Computed values

We ran DFT-PBE on LiNiVO₄ (Cmcm, no. 63) (sheared by +5.4% between the [010] and [100] axes) and found that its maximum spin magnetic moment on a single atom is 1.544 Bohr magnetons, its E_strained − E_unstrained is 4.844 meV atom⁻¹ and its shear stress is 2.668 GPa.